DFT results

low-cristobalite SiO2 (101) facet terminated by single silanols at 4.9/nm², surface O atom (bonded to Si, and to Zr of the adsorbate; 0.4 Å below the adsorbate-free surface's top heavy atom) beside the adsorbed product of the step O-Zr(C5H5)(NMe2)2* + H2O → O-Zr(C5H5)(NMe2)(OH)* + HNMe2 (earlier: ZrCp(NMe2)3 binds at O-H and loses NMe2 as HNMe2), surface concentration Γ = 0.61 nm⁻² by HSE06 ΔSCF on r²SCAN+rVV10 geometries (remark: its lab check passed, but had no case like this; the product may have lower forms) -> core-level O 1s binding energy (from the vacuum level of the adsorbate-free surface, calibrated to one measured line) 536.45 eV, core-level O 1s binding-energy shift (relative to the substrate's own line) -1.50 eV